DFT results

## adsorbate-free Co(0001) surface, ordered monolayer of the amine C6H7N (R-NH2 → RNH2*, R = phenyl), coverage 3.17 molecules nm⁻², 1 per surface cell
rev-vdW-DF2 results
remark: this kind of calculation missed its lab check; such tilts were far too large
tilt angle of the tails relative to the surface normal: 50 degrees

## Ir(C2H4)2Cp adsorbed on Ir(211)
RPBE//rev-vdW-DF2 results
remark: the same calculation in rev-vdW-DF2 missed its lab check on binding energies; some starts fell apart, so it may be short-lived
ΔG of adsorption at 200 °C and a pressure of 10 Pa, harmonic adsorbate model: 0.59 eV
ΔG of adsorption at 300 °C and a pressure of 10 Pa, harmonic adsorbate model: 0.93 eV
ΔG of adsorption at 400 °C and a pressure of 10 Pa, harmonic adsorbate model: 1.26 eV

## alpha-Al2O3 [R-3c], vacancy of Al, charge -2, spin 1/2, about C1 symmetry, nucleus: Al with 6 O at 1.91 to 1.93 Å, part of the defect, 3.76 Å from the atom with the most spin
r2SCAN on HSE06 geometries results
remark: the isotropic part lacks core polarization
isotropic ²⁷Al HFCC: -0.60 MHz
b(²⁷Al) = (A_∥ − A_iso)/2: 0.32 MHz

## Ruddlesden-Popper Sr3Zr2O7, (001) film at +2% biaxial strain, space group Cmc21, the ideal Ruddlesden-Popper cell's axes a ≤ b
LDA results
remark: the same calculation in r2SCAN+rVV10 missed its lab check; r2SCAN+rVV10 missed a lab check of how strain shifts anatase's soft mode
a-axis soft-mode frequency: 127 cm^-1
b-axis soft-mode frequency: 127 cm^-1
soft-mode frequency along the c axis: 153 cm^-1
a-axis soft-mode contribution normalized to the a-axis ionic dielectric constant: 0.22
soft-mode fraction of the ionic dielectric constant along b: 0.22
fraction of the c-axis ionic permittivity due to the soft mode: 0.23

## elementary step TaNCl* → TaCl* + N* over the nitrogen-terminated (10-11) facet of ε-phase TaN
harmonic transition-state theory on r2SCAN+rVV10//rev-vdW-DF2 results
remark: the same calculation in rev-vdW-DF2 missed its lab check on barriers; the saddle has no imaginary mode on a rigid slab
log10 of the forward rate constant in s⁻¹ at 200 °C: -3.0
log10 of the forward rate constant in s⁻¹ at 300 °C: -0.2
log10 of the forward rate constant in s⁻¹ at 400 °C: 1.8
log10 of the reverse rate constant in s⁻¹ at 300 °C, per site at unit coverages: 8.4

## a shorted capacitor of polar (Pca21) Hf0.5Zr0.5O2 (001) between Ti-ended TiN(111) electrodes, 8 cation planes thick, ordered alloy, at -1% biaxial strain, rock-salt TiN strained to fit the film, abrupt single-domain model, polarization counted from cubic fluorite
RPBE on r2SCAN+rVV10 geometries results
remark: the same calculation in HSE06 missed its lab check
E_C − E_F at the interface that the polarisation points away from: 0.91 eV
electron Schottky barrier height with polarization pointing toward the interface: 0.82 eV
p-type Schottky barrier with polarisation pointing away from the interface: 3.28 eV
hole barrier height for polarization directed toward the interface: 3.37 eV

## amorphous InGaZnO4 (cooled at 270 K/ps), O atom (bonded to 1 In and 2 Ga; 1.80 Å from the defect) at an O vacancy holding one H (charge -1; as H on metal; the missing O was bonded to 2 In and 1 Ga; nearest metals Ga at 1.6 Å, In at 2.1 Å, In at 2.7 Å, Ga at 3.5 Å and Ga at 3.6 Å)
HSE06 on r2SCAN geometries results
remark: such values missed their lab check; a learned potential made the glass; it may ionize in a larger cell; metals trap two of the electrons, and in HSE06 such forms are almost never as stable as charge +1
¹⁷O quadrupole coupling C_Q (eQV_zz/h): -4.80 MHz

## acetylacetone (enol) adsorbed on hydroxylated bixbyite Y2O3(111), with 3.1 bridging OH per nm², coverage 0.52 per nm², reacted: split into C5H7O2 (on Y) and H (on O), 1 O-H bond opened
r2SCAN+rVV10 results
remark: not checked against measurements; other products may be lower
E_ads for reactive adsorption from the gas phase (negative if exothermic): -2.50 eV

## the gas-phase dissociative electron attachment e⁻ + GaF(NH2) → GaF + NH2⁻
ωB97M-V//ωB97X-D3(BJ) results
remark: not checked against measurements
thermochemical threshold E_th(0 K): 0.45 eV

## Rh2Si(100) surface [Pnma], outer planes as cut: Rh/Rh/Rh/Rh at depths of 0.0/0.7/1.0/1.7 Å, axes: 5.5 × 3.9 × 7.4 Å
rev-vdW-DF2 results
remark: not checked against measurements
surface energy σ (at mid-range chemical potentials): 3.04 J/m^2
surface energy σ (Si-poor limit): 2.78 J/m^2
surface energy σ (Si-rich limit): 3.30 J/m^2

## gaseous EtOH, name: ethanol
CCSD(T)//ωB97X-D3(BJ) results
vertical ionization energy: 10.83 eV
adiabatic ionisation potential (AIP): 10.35 eV

## clean Cu(111) surface versus an a-SiO2 surface with 4.1 OH groups per nm², initial uptake of (cyclopentadienyl)tris(dimethylamido)hafnium after the inhibitor butanethiol (100 Pa; a layer with a one-molecule gap in each cell wherever it stays), at 10 Pa precursor
transition-state theory on rev-vdW-DF2//r2SCAN+rVV10 (no better than guessing on published processes) results
remark: this method missed its lab check on sticking probabilities; first steps on ideal surfaces, not a film's selectivity; one patch of a glass that a learned potential made; the slab has a lower form; this approach missed its lab check on selectivity; uptake on Cu(111) is rough
orders of magnitude by which uptake on Cu(111) is faster than on SiO2 at 150 °C: -29.6
orders of magnitude by which uptake on Cu(111) is faster than on SiO2 at 250 °C: -25.2